{"compound": "gaseous SbH2(OtBu)⁺", "system": "doublet, cation of: (tert-butoxo)dihydridoantimony", "method": "ωB97X-D3(BJ)", "remark": "the ion is at best metastable", "Sb-H distance (center to ligand) [Å]": 1.690, "Sb-O distance [Å]": 1.889, "H-Sb-H angle [degrees]": 107, "smallest H-Sb-O angle [degrees]": 99, "largest H-Sb-O angle [degrees]": 108}
{"compound": "gaseous SbH(tBu)2⁻", "system": "doublet, anion of: bis(tert-butyl)hydridoantimony", "method": "ωB97X-D3(BJ)", "remark": "the ion is at best metastable", "Sb-H distance (center to ligand) [Å]": 1.749, "Sb-C distance (center to ligand) [Å]": 2.322, "C-Sb-C angle [degrees]": 137, "C-Sb-H angle [degrees]": 82}